Calculated properties

Formula, System, Method, Mean d_Ge-Ge to the surface prior to the kick [Å], Initial length of the Ge–Si bond to the surface [Å], "Ge-Cl bond distance internal to the group, pre-kick [Å]", net Bader (AIM) charge on the group in the pre-recoil state [e]
"Si₀.₅Ge₀.₅(100) (2×1), H-capped on every dimer atom, with 4.9 nm⁻² of the H exchanged for Cl", "recoil ejection of GeCl from the surface, kick away from the surface along its normal, on GeCl as a whole, 2 Ge-Ge and 1 Ge-Si anchoring bonds, Ge 2.06 Å below the topmost atom, 1.22 nm² cell, 0 K", DFT (r2SCAN), 2.45, 2.47, 2.17, -0.13